We ran revPBE on B2 YZn (No. 221) and found that its density of states within about 0.2 eV of the Fermi level is 1.142 states/eV per atom and its mean Fermi velocity is 2.920 10⁵ m/s.
We ran PET-OMat-S+D3(BJ) (machine-learned potential) on Al4Sb3P (P-43m) (remark: without LO-TO splitting) and found that its highest zone-center phonon is 371 cm⁻¹.
When niobium tungsten vanadium oxide (NbWV$_2$O$_8$) (No. 10) (under uniaxial strain of -0.75% in the [100] direction) is calculated with DFT (PBE), the lattice constant a is 4.712 Å, the lattice constant b is 2.938 Å, the lattice constant c is 9.535 Å, the density is 6.373 g/cm³, the mean distance to the nearest neighbour is 1.970 Å and the shortest distance from O to its first shell of neighbours is 1.932 Å.
When strontium titanium cobalt oxide (Sr$_2$TiCoO$_6$) (No. 123) is calculated with DFT (PBEsol), the formation energy is -2.55 eV per atom.
When indium aluminum arsenide (InAl$_2$As$_3$) (No. 156) is calculated with GW (G0W0@LDA), the computed band gap is 1.18 eV.
When iron cobalt silicide (FeCoSi$_4$) (No. 166) (+2.4% (0001) biaxial strain) is calculated with LAK, the density of states within about 0.2 eV of the Fermi level is 0.548 states/eV per atom.
When TaMo$_3$S$_6$Se$_2$ (No. 44) is calculated with AM05 (remark: doubtful), the density of states within about 0.4 eV of the Fermi level is 0.235 states/eV per atom.
When CdZn$_3$S$_2$Te$_2$ (No. 35) (under uniaxial strain of +1.5% in the [001] direction) is calculated with PET-OMAD-S (machine-learned potential), the energy relative to the unstrained cell is 0.715 meV/atom and the uniaxial stress, positive in tension is 0.628 GPa.